DFT results

Bi₁₅GaO₂₄ (P1, triclinic)
functional: r²SCANh
magnetic moment per atom: 0.0 μ_B/atom

BaCsSe₄V (P2₁/m, monoclinic)
functional: r²SCAN+rVV10
bulk elastic modulus: 19 GPa

In₁₆MoTi₄₇ (Cm, monoclinic)
functional: DFT-r2SCAN
largest atom-resolved magnetic moment: 1.24 Bohr magnetons
magnetic polarization J: 0.02 T
spin polarization ratio at the Fermi energy (absolute value): 4 %

Hg2TeS (P3m1)
functional: DFT-HSE06
calculated band gap: 0.0 eV

B₄Ce₂Ir₃Ru₃(101̄) surface (P2/m, monoclinic)
functional: DFT-r2SCAN
specific surface energy: 2.3 J m-2

Co₃Ni₈ (C2/m, monoclinic)
functional: DFT-r2SCAN
E_form: 0.0 eV per atom

Al4GeO8 (C2/m), interstitial Al
functional: the study of a defect (r²SCAN, against HSE06's band edges)
defect formation energy for a midgap Fermi level, minimized over the allowed atomic chemical potentials: 4.38 eV
energy to form the interstitial from its elemental reservoir at a mid-gap Fermi level: 0.27 eV

zircon-type lutetium vanadate(100) surface (I4₁/amd, tetragonal)
functional: DFT-r2SCAN
adsorption energy of H₂O at a cation site: -0.92 eV
adsorption energy of NH₃ at a cation site: -1.06 eV
cation-site adsorption energy of H₂O relative to that of NH₃: 0.14 eV